Simulation summary

bare copper(111), reaction [C4H9S]* + Ru(acac)2(CO)2 → acac* + [C4H9S]Ru(acac)(CO)2 (Ru(acac)2(CO)2 = bis(acetylacetonato)dicarbonylruthenium) at a full inhibitor layer of butanethiol (bound by BuSH → C4H9S* + ½ H2; 6.1 per nm²), 1.48 nm² surface unit cell, gas-phase pressure of 10 Pa; transition-state theory on r2SCAN+rVV10 (remark: not checked against measurements; a structure isn't fully relaxed; a surface atom is drawn up, over an unknown barrier; an inhibitor lifts off the surface, over an unknown barrier; from a constrained structure, not a true saddle; with estimated vibrations); log10 of the prefactor of the reaction from the adsorbed state in s⁻¹ at 250 °C 12.8; log10 of the rate constant from the adsorbed state in s⁻¹ at 250 °C -30.3
bare W(110), reaction HfCl4 → HfCl3* + Cl* at a full inhibitor layer of hexanethiol (bound by HexSH → C6H13S* + ½ H2; 6.1 per nm²), 1.48 nm² cell, gas at 10 Pa; transition-state theory on r2SCAN+rVV10 (remark: not checked against measurements; a higher saddle may lie on the way; from a constrained structure, not a true saddle; the inhibitors move aside, over an unknown barrier; the top may be a constrained point on the way into the layer; with estimated vibrations); log10 of the prefactor of the reaction from the adsorbed state in s⁻¹ at 250 °C 11.3
clean TiN(100), reaction CCTBA → Co2(CO)6* + C6H10* (CCTBA = dicobalt hexacarbonyl tert-butylacetylene) at a full inhibitor layer of butanethiol (bound by BuSH → C4H9S* + ½ H2; 5.6 per nm²), 1.78 nm² surface unit cell, gas-phase pressure of 10 Pa; transition-state theory on r2SCAN+rVV10 (remark: not checked against measurements; a structure isn't fully relaxed; a surface atom is drawn up, over an unknown barrier; from a constrained structure, not a true saddle; its electronic state is in doubt; the reference layer relaxed to a lower form; with estimated vibrations); log10 of the prefactor of the reaction from the adsorbed state in s⁻¹ at 250 °C 12.9; log10 of the rate constant from the adsorbed state in s⁻¹ at 250 °C -53.5
amorphous HfO2 with 6.7×10¹⁴ OH/cm², reaction O-H* + HfCpCl3 → O-Hf(C5H5)Cl2* + HCl (HfCpCl3 = trichloro(cyclopentadienyl)hafnium) at a full inhibitor layer of acetylacetone (enol) (bound by Hacac + OH* → C5H7O2* + H2O; 3.3 per nm²), 1.19 nm² surface unit cell, gas-phase pressure of 10 Pa; transition-state theory on r2SCAN+rVV10 (remark: not checked against measurements; a surface atom is drawn up, over an unknown barrier; an unconfirmed saddle; one patch of a glass that a learned potential made; with estimated vibrations); log10 of the prefactor of the reaction from the adsorbed state in s⁻¹ at 250 °C 11.1; log10 of the rate constant from the adsorbed state in s⁻¹ at 250 °C -10.0